DFT results

Y13Gd3O24 (#5) by DFT-r2SCAN => C46 -0.1 GPa
Pd6MnTa (#123) by DFT-r2SCAN => C11 270 GPa, C12 150 GPa, C13 146 GPa, C33 258 GPa, C44 108 GPa, C66 112 GPa
Cu3O6P (#36) by DFT-r2SCAN => C44 22.6 GPa, C55 48.5 GPa, C66 27.6 GPa
Cu2CaSi2 (#139) by DFT-r2SCAN => C11 193 GPa, C12 28.3 GPa, C13 70.2 GPa, C33 188 GPa, C44 65.0 GPa, C66 45.1 GPa
Zn2PdLa (#63) by DFT-r2SCAN => C44 26.7 GPa, C55 49.4 GPa, C66 4.7 GPa
Rh3TbB (#221) by DFT-r2SCAN => C11 363 GPa, C12 112 GPa, C44 75.5 GPa
CuHfSi (#129) by DFT-r2SCAN => C11 273 GPa, C12 108 GPa, C13 103 GPa, C33 290 GPa, C44 103 GPa, C66 140 GPa
Ba4Zn3F14 (P-62m) by DFT-r2SCAN => C11 106 GPa, C12 51.0 GPa, C13 54.8 GPa, C33 98.8 GPa, C44 28.7 GPa
Mo2Sm2C3 (#12) by DFT-r2SCAN => C46 13.0 GPa
Zn2Au3Sc (#164) by DFT-r2SCAN => C11 176 GPa, C12 112 GPa, C13 95.6 GPa, C33 134 GPa, C44 16.3 GPa, C14 11.7 GPa
Zn4P6N12Se (I-43m) by DFT-r2SCAN => C11 254 GPa, C12 121 GPa, C44 102 GPa
Ca3Zn4Ge2 (C2/m) by DFT-r2SCAN => C11 95.3 GPa, C12 33.9 GPa, C13 25.4 GPa, C22 139 GPa, C23 28.9 GPa, C33 106 GPa